Simulation summary

crystal & symmetry & system & method & result \\
\hline
A15 GaMo3 (110) surface & Pm-3n & top layer half a plane of Ga, then Mo & DFT-r2SCAN & outward relaxation of surface Ga atoms relative to the slab center -0.10 Å \\
HfNi4P2 & P42/mnm & (211) surface, ending in Ni over NiP & DFT-r2SCAN & outward relaxation of surface Ni atoms relative to the slab center -0.13 Å \\